First-principles data

Within r2SCAN, Mg on Si's site in β-Si3N4 (P63/m) (neutral, 2 unpaired electrons) (remark: the force constants are rough; sensitive to a small gap between the defect's levels) is found to have a stretching force constant between Mg and N (the 2 nearest N) of 11.9 eV/Å², a stretching force constant between Mg and N (the 3rd nearest N) of 10.2 eV/Å² and a stretching force constant between Mg and N (the 4th nearest N) of 9.4 eV/Å².